formula; symmetry; case; method; remark; result
ZrTiPt2Si2; R3m; neutral V_Pt (next to 4 Si, 3 Ti and 1 Zr), 24-atom cell, from the pure elements; MACE-MPA-0 (machine-learned potential); -; defect formation energy 3.2 eV
V5Pd7; C2/m; -; PET-OMat-S (machine-learned potential); -; lowest optical phonon at the zone centre (negative if imaginary) 75.74 cm⁻¹
Sr2Pt4PdGa3; P-4m2; -; GGA-PBEsol; -; density of states within about 0.4 eV of the Fermi level 0.424 states/eV per atom
Ca3Zn2Si4; C2/m; (0 1 0) face, 8.2 Å film; SOGGA; doubtful: it includes the strain energy of another functional's geometry; surface energy 1.2 J/m²
YCuIn; P-62m; (10-10) face, 12.9 Å film; GGA-PBEsol; -; surface energy 1.5 J/m²
CuFeSb; P4/nmm; -; r2SCAN meta-GGA; -; energy of formation 0.0 eV per atom
TiMo2Si2C5; P3m1; neutral C vacancy (site 2 of 5), 40-atom cell, from the pure elements; GGA-PBEsol; -; defect formation energy 0.5 eV
HfNbPd; -; (100)-cut slab, about 8 Å thick (on the ordered crystal's own axes), with Ag for the outermost Pd; GGA-PBEsol; -; calculated band gap 0.0 eV